Computed values

According to PBEsol+DMFT, CoNi4Cu2 (C2/m) has a calculated E$_{gap}$ of 0.0 eV.
At the r²SCAN level, a Ni substitutional on Rh (Ni$_{\mathrm{Rh}}$) in Sc$_4$RhCo$_2$Zn (#166) (1 in 4) shows an electronic density of states near the Fermi level (within about 0.4 eV) of 0.580 states/eV per atom, a spin polarization near the Fermi level of -0.15 %, a total magnetization of the cell of 4.03 μB and a maximum site-projected spin moment of 1.360 μB.
According to r2SCAN+D3(BJ), the (001) surface of BaIrAs2 (Cmcm) (4.5 Å film) has an electronic density of states near the Fermi level (within about 0.2 eV) of 0.479 states/eV per atom.
At the PBEsol level, AgTaO3 (P4/mbm) shows a calculated E$_{gap}$ of 1.4 eV.
At the PBEsol+D3(BJ) level, Al2CePd2 (#67) shows an electronic density of states near the Fermi level (within about 0.4 eV) of 2.022 states/eV per atom, a spin polarization near the Fermi level of 39.72 % and a maximum site-projected spin moment of 0.578 μB.
According to PBEsol, Co$_5$Cu$_2$ (#71) has a wavenumber of the lowest-lying optical phonon at the Brillouin zone centre (negative if imaginary) of 82.31 cm⁻¹.
At the LDA level, Ge$_8$SnSe$_7$ (#1) (far pair) (remark: doubtful: it includes the strain energy of another functional's geometry) shows a defect–defect interaction energy (negative if attractive) of -0.400 eV.
At the HSE06 level, a slab cut parallel to the (100) plane of BaMgAu$_2$Zn (about 9 Å thick, with Cd for the outermost Au) shows a calculated E$_{gap}$ of 0.0 eV.
At the r2SCAN+SOC level, an In substitutional on Si (In$_{\mathrm{Si}}$) in CrB-type yttrium monosilicide (1 in 16) (remark: doubtful: it includes the strain energy of another functional's geometry) shows an energy of substitution of 0.9 eV.
At the HSE06+D3 level, a sheet of NbSe2Br2 (C2/m) (1 layer) shows an electron affinity (EA) of 3.8 eV.
According to LDA, the (110) surface of SnCoGe (F-43m) (14.5 Å film) (remark: doubtful: it includes the strain energy of another functional's geometry) has an E$_{surf}$ of 1.2 J m⁻².
At the HSE06 level, K$_2$Pd$_3$Te$_4$ (#69) shows a cell volume per atom of 31 Å^3/atom.
According to revTPSS, Ca2ZrSnP2N2 (P2/m) (remark: doubtful: it includes the strain energy of another functional's geometry) has a ΔH$_{mix}$ relative to Ca$_2$ZrSnN$_4$ (P2/m) and Ca$_2$ZrSnP$_4$ (P2/m) of 317.0 meV per atom.
At the PBEsol level, CaPdRhGeP (#5) shows a cell volume per atom of 17 Å^3/atom.
According to r²SCAN, MgIrRhAl (110) (#216) (4.3 Å film) has an electronic density of states near the Fermi level (within about 0.2 eV) of 0.869 states/eV per atom.
According to LDA (VWN), YHfSb (001) (#129) (8.1 Å film) (remark: doubtful) has an electronic density of states near the Fermi level (within about 0.2 eV) of 0.807 states/eV per atom.
According to HSE06, a slab cut parallel to the (100) plane of RuCoNiAl (about 7 Å thick, with Pt for the outermost Al) has a magnetization M of 1.2 μB per atom.
According to r²SCAN, ordered Mg$_{0.4}$Zn$_{0.6}$S$_{0.6}$Te$_{0.4}$ (#160) has a heat of formation of -1.0 eV per atom.
At the PBEsol level, ZrSe2 (P4/nmm) shows an electronic density of states near the Fermi level (within about 0.4 eV) of 0.194 states/eV per atom.
At the r2SCAN+SOC level, a neutral Sb interstitial in InGaAl2Sb4 (P-42m) (32-atom cell, from the pure elements) (remark: doubtful: it includes the strain energy of another functional's geometry) shows a defect formation energy of 0.9 eV.
According to HSE06, GaGe$_2$Sb (#122) has a heat of formation of 0.0 eV per atom.
At the PBEsol level, neutral antisite In on the Zn sublattice (In$_{\mathrm{Zn}}$) in Hf$_4$ZnInN$_2$ (#187) (32-atom cell) shows an electronic density of states near the Fermi level (within about 0.4 eV) of 0.324 states/eV per atom.
According to TASK, a Cu substitutional on Fe (Cu$_{\mathrm{Fe}}$) in Li$_2$FeBr$_4$ (#65) (1 in 4) has a total magnetization of the cell of 13 μB and a maximum site-projected spin moment of 3.823 μB.
At the r²SCAN level, BaGaGeSb$_3$ (#11) shows a heat of formation of -0.3 eV per atom.
At the GAM level, a neutral Zn interstitial (Zn$_{\mathrm{i}}$) in Zr$_4$ZnN$_3$ (#194) (48-atom cell, from the pure elements) (remark: doubtful: it includes the strain energy of another functional's geometry) shows a defect formation energy of -0.6 eV.
At the HSE06 level, a Br substitutional on Se (Br$_{\mathrm{Se}}$) in ordered SnSe$_{0.25}$Te$_{0.75}$ (#65) (1 in 4) shows an energy of substitution of 0.2 eV.
According to PET-MAD-S 1.6 (machine-learned potential), GaIn4AsPSb3 (Pm) has a cell volume per atom of 30 Å^3/atom.
At the HSEsol level, ordered AgCl$_{0.5}$Br$_{0.5}$ (110) (#122) (6.4 Å film) shows a calculated E$_{gap}$ of 3.1 eV.
At the PBEsol level, a Cr substitutional on Si (Cr$_{\mathrm{Si}}$) (site 2 of 2) in y-YPS (1 in 8) (remark: doubtful: two programs disagree under PBEsol) shows a maximum site-projected spin moment of 1.510 μB.
At the MACE-MPA-0 (machine-learned potential) level, HfZr$_2$Ti$_3$Sn$_3$ (#38) shows an isotropic shear modulus μ (Hill approximation) of 47.00 GPa, a VRH-averaged elastic modulus E of 123.9 GPa, a maximum phonon frequency at Γ (simulation cell) of 233.3 cm⁻¹, a ΔH$_{mix}$ relative to ZrTiSn (P$\bar{6}$2m) and HfTiSn (P$\bar{6}$2m) of 0.098 meV per atom, a Poisson's ratio (Voigt–Reuss–Hill average) of 0.319 and a longitudinal wave speed c$_L$ in a polycrystal of 4.796 km/s.
According to PBEsol, ScAgZn$_2$ (110) (#216) (11.3 Å film) (remark: doubtful) has an electronic density of states near the Fermi level (within about 0.2 eV) of 0.539 states/eV per atom.
According to PBEsol, a neutral O-site vacancy (V$_{\mathrm{O}}$) (4-fold site) in FeB$_2$O$_4$ (#15) (28-atom cell) (remark: not the ground state) has an electronic density of states near the Fermi level (within about 0.4 eV) of 0.164 states/eV per atom, a spin polarization near the Fermi level of -92.32 %, a total magnetization of the cell of 14 μB and a maximum site-projected spin moment of 3.371 μB.